Cr3Si-type Mo3Sn, Ta dopant on a Mo site, 1 in 24 by DFT-r2SCAN → substitution energy -0.44 eV
CaSc2Pt3 [P4/mmm], (110) surface, 9.2 Å film by HISS → theoretical band gap 0.00 eV
Sc2GaAl2N5 [F222] by DFT-HSE06 → theoretical band gap 3.27 eV
Au5Al, (10-10) film, about 13 Å thick ({11-20} on the underlying hexagonal axes), with Hg for the outermost Au by DFT-PBEsol → density of states within about 0.2 eV of the Fermi level 0.324 states/eV per atom